Ga$_{2}$TeSe in R3m, No. 160 by HSE06+D3 → V/N 26.2 A^3/atom
TiNb$_{3}$O$_{4}$ in Pm$\bar{3}$n, No. 223 by DFT (r2SCAN) → V/N 12.2 A^3/atom
AmTe in Fm$\bar{3}$m, No. 225 by DFT (r2SCAN) → V/N 34.0 A^3/atom
Rb$_{2}$CoSi$_{3}$O$_{9}$ in P6$_{3}$/m, No. 176 by DFT (r2SCAN) → V/N 12.9 A^3/atom